NaSr₂BiS₄ (Imma) was studied in r2SCAN+rVV10, where its calculated band gap equals 2.16 eV.

Tm₆ReO₁₂ (R-3) was studied in r²SCAN, where its effective density of valence states at 300 K equals 1e+21 per cm³, its distance to the next valence band of its spin equals 1.74 eV and its distance to the valence top of the other spin equals 1.82 eV.

Ag₆Au (R-3m) was studied in r²SCAN, where its absorption of a small sphere in water (400 to 700 nm) equals 47 μm²/μm³ and its absorption of a small sphere in water (700 to 1350 nm) equals 0.51 μm²/μm³.

TaCoB (Pmmn) was studied in r²SCAN, where its states at Fermi level with spin-orbit coupling equals 0.29 per eV per atom and its cohesive energy with spin-orbit coupling equals 6.72 eV/atom.

Within r²SCAN, Ta₂WMo₂Si₃ (Ibam) is found to have a permittivity at 633 nm (ε1) of 0.83 and a permittivity at 633 nm (ε2) of 24.

Within r²SCAN, VRuPt₂ (P4/mmm) is found to have an interband ε2 (0.5 eV) of 41, an interband ε2 (0.75 eV) of 39, an interband ε2 (1 eV) of 41, an interband ε2 (1.25 eV) of 41, an interband ε2 (1.5 eV) of 44 and an interband ε2 (2 eV) of 47.

Within r2SCAN+rVV10, Ti₂Te₃S (Pm) is found to have a bulk modulus of 29 GPa.

Sr₄Ce₃PuN₈ (R-3m) was studied in r²SCAN, where its hole mass (in the ab plane) equals 1.0 m_e and its hole mass (along c) equals 2.9 m_e.

Within r²SCAN, Sc4Mg3Ni (P4/mmm) is found to have a volume of 21.4 Å³/atom.

ScGa2MoO6 (C2/c) was studied in r2SCAN+U, where its hole mass (at 3° from c) equals 4.6 m_e, its hole mass (at 3° from the normal to the bc plane) equals 5.9 m_e and its hole mass (along b) equals 6.2 m_e.

ScHf₂AgN (P4/mmm) was studied in r²SCAN, where its unscreened plasma energy of free electrons equals 3.28 eV, its least unscreened plasma energy over polarisations equals 2.64 eV, its lowest plasmon equals 9.35 eV, its sunlight absorbed by an opaque piece equals 52 %, its daylight through a 10 nm film equals 26 % and its width of hyperbolic range equals 0.01 eV.

Within r²SCAN, Hf3Zr3CrBi2 (P-62m) is found to have a states at the Fermi level per eV per atom of its element (Hf 5d) of 0.68, a states at the Fermi level per eV per atom of its element (Zr 4d) of 0.92, a states at the Fermi level per eV per atom of its element (Cr 3d) of 0.72, a states at the Fermi level per eV per atom of its element (Bi 6s) of 0.004 and a states at the Fermi level per eV per atom of its element (Bi 6p) of 0.075.